DFT results

hybrid DFT (HSE06) run on polar orthorhombic Hf0.5Zr0.5O2 whose cation sites are 12.5% Gd and 6.25% Ce, with 3.12% of the O sites vacant to compensate, stress-free, one quasi-random Hf13Zr13Gd4Ce2O62 cell, single domain, axis 1 the long one and 3 along the polarization as counted from fluorite (remark: not checked against measurements; the polar phase is strongly distorted; a more distorted form of the stress-free polar phase is lower; functionals disagree widely) finished: piezoelectric coefficient d33 = -1.9 pm/V, thin-film piezoelectric coefficient d33,f along c, substrate-clamped = -0.78 pm/V